First-principles data

r²SCAN predicts that MnP-type PtSi(010) surface with an annealed, randomly deposited O coverage of 15.0 nm⁻² (mean of 2 samples, 134 Å² surface cell) has an average interfacial Pt-O bond length (added atoms to substrate) of 2.20 Å and an average interfacial Si-O bond length (added atoms to substrate) of 1.65 Å.